* AgGeTeO6 (space group C2/c): r2SCAN rigidity modulus 49.4 GPa, Young's modulus E 130 GPa, lateral contraction ratio ν 0.31, density 6.23 g/cm^3, bulk modulus B 100 GPa, universal anisotropic index 1.7
* CaPd₄Ge₂ (space group P4₂/mnm, no. 136): r2SCAN bare plasma frequency ω_pl 4.41 eV, Fermi velocity v_F (rms) 4.86 ×10⁵ m/s, interconnect figure of merit ρλ 13.5 ×10⁻¹⁶ Ω m², lowest free-carrier plasma energy 4.03 eV, largest intraband plasma frequency 5.07 eV, ρ_0λ along the best axis 12.4 ×10⁻¹⁶ Ω m²
* BaSr₂Ga₄ (space group Immm, no. 71): r2SCAN ρ × λ (worst axis) 43.1 ×10⁻¹⁶ Ω m²
* TiO(SO4)·H2O (space group P212121): r2SCAN electric field gradient (EFG) V_zz at titanium nuclei 4.34 ×10²¹ V/m², asymmetry parameter η of the Ti EFG tensor 0.60, Ti quadrupolar coupling magnitude 25.9 MHz, highest-frequency Ti NQR line 5.34 MHz, electric field gradient (EFG) V_zz at sulfur nuclei -2.60 ×10²¹ V/m², asymmetry parameter η of the S EFG tensor 0.52